Calculated properties

formula, symmetry, method, V/N [Å³ per atom]
HgZnS2, P3m1, PET-MAD-S 1.6 (machine-learned potential), 22.7
LiBiO3, R-3, r²SCAN+rVV10, 12.2